Simulation summary

| crystal | space group | system | theory | remark | result |
|---|---|---|---|---|---|
| tetragonal SrTiO3 | I4/mcm | Mo on Ti's site, charge 0, spin 1, about C4h symmetry, nucleus: Ti with 6 O at 1.93 to 2.00 Å, 3.93 Å from the atom with the most spin, mean of 4 alike | DD-PBE0 on HSE06 geometries | hardly checked against measurements for such a metal; much of the isotropic part may be the PAW potential's error; some of the distortion may be the host's own; the orbital term is left out, and may be large | isotropic part of the ⁴⁷Ti hyperfine tensor 1.20 MHz |
| Ge(100)-(2×1), with one H on each dimer atom | - | reaction Ge-H* + AlCl3 → Ge-AlCl2* + HCl (ligand exchange on a hydrogen-ended surface), 1.28 nm² cell | transition-state theory on RPBE//r2SCAN+rVV10 | not checked against measurements; a higher saddle may lie on the way; other bonds change too | log10 of the number of barrier crossings per second per free site from the gas at 1 Torr, 100 °C -15.6; log10 of the number of barrier crossings per second per free site from the gas at 1 Torr, 200 °C -11.9; log10 of the number of barrier crossings per second per free site from the gas at 1 Torr, 300 °C -9.5; log10 of the number of barrier crossings per second per free site from the gas at 1 Torr, 400 °C -7.7 |